PBEsol on HSE06 geometries run on AlN, H_i-Ga_Al associate, charge 0, spin 1/2, about Cs symmetry, nucleus: Al with 4 N at 1.90 to 1.92 Å and 1 H at 1.97 Å, 1.97 Å from the atom with the most spin, mean of 2 alike (remark: this charge is never the stable one; the isotropic part lacks core polarization) finished: isotropic ²⁷Al HFCC = -1.00 MHz, ²⁷Al anisotropic hyperfine constant b (A∥ = a + 2b) = 1.55 MHz
r2SCAN on HSE06 geometries run on α-Al2O3, Cu_i-Ga_Al associate, charge 0, spin 1/2, about C3 symmetry, nucleus: Al with 6 O at 1.87 to 1.95 Å and 1 Cu at 2.28 Å, 4.37 Å from the atom with the most spin (remark: this charge is never the stable one; the isotropic part lacks core polarization) finished: isotropic ²⁷Al HFCC = 5.92 MHz, ²⁷Al anisotropic hyperfine constant b (A∥ = a + 2b) = 0.85 MHz